Calculated properties

IrSi [Pnma, No. 62], Hf incorporated on the Si sublattice (Hf_{Si}) | DFT-r2SCAN | QTAIM atomic charge q(Hf) 1.85 e | magnetic moment on the Hf atom 0 μB | relaxation volume ΔV_rel 9.4 Å^3 | minimum Hf-Ir distance 2.56 Å | minimum Hf-Si distance 2.87 Å